Calculated properties

We ran DFT-PBEsol on the Ni(Cr) defect in O3-type NaCrS2 (substituted fraction x = 1/7) and found that its length of lattice vector a is 3.526 angstrom, its c is 19.20 angstrom, its mean dopant-site bond length (CN = 6) is 2.340 angstrom and its volume change per atom is -0.947 %.